First-principles data

| Formula | Symmetry | Functional | Direct optical absorption onset E_onset at 1 μm⁻¹ [eV] | Calculated energy difference ΔE (absorption onset minus band gap) [eV] | Direct optical absorption onset E_onset at 10 μm⁻¹ [eV] | Optical absorption coefficient for vertical transitions at a wavelength of 589 nm [per μm] | η_max of an ideal 0.5 μm thick solar cell (direct transitions only) [%] |
|---|---|---|---|---|---|---|---|
| BePH₃ | C2, No. 5 | r2SCAN+rVV10 shifted to the HSE06 gap | 4.92 | 0.81 | 5.13 | 0.00 | 0.0 |